DFT results

Experiment gives FePd (P4/mmm) an ordered moment of 2.9 μB (for Fe, neutron diffraction).
Q: What does SCAN give for iron palladium [Pm-3m] (remark: not the ground state)?
A: The density of electronic states g(E) within roughly 0.2 eV on either side of the Fermi level is 1.014 states/eV per atom, the mean Fermi velocity ⟨vF⟩ is 3.695 10⁵ m/s, the spin polarization around the Fermi energy is -71.75 % and the highest spin magnetic moment among all atomic sites is 3.238 μB.